Calculated properties

Calculations on trigonal La2BiI2 (No. 164) with vdW-DF-cx yield an ionisation energy of a free-standing layer of 3.89 eV, a vacuum level offset ΔE_vac between the two sides of an isolated layer of 0.00 eV, a theoretical ΔE_g (free-standing 1L − bulk) of 0.00 eV, an areal magnetization of an isolated monolayer of 0 μB per nm² and an exfoliation energy (E_exf) of 13.6 meV/Å^2.
With vdW-DF3-opt2, we obtain for rhombohedral Ac2BiI2 (No. 166) an ionisation energy of a free-standing layer of 3.79 eV, a vacuum level offset ΔE_vac between the two sides of an isolated layer of 0.00 eV, a theoretical ΔE_g (free-standing 1L − bulk) of 0.00 eV and an areal magnetization of an isolated monolayer of 0 μB per nm².
Calculations on 1T-hafnium ditelluride with r²SCAN+rVV10 yield an ionisation energy of a free-standing layer of 4.82 eV, a vacuum level offset ΔE_vac between the two sides of an isolated layer of 0.00 eV, a theoretical ΔE_g (free-standing 1L − bulk) of 0.00 eV, an areal magnetization of an isolated monolayer of 0 μB per nm² and an exfoliation energy (E_exf) of 19.9 meV/Å^2.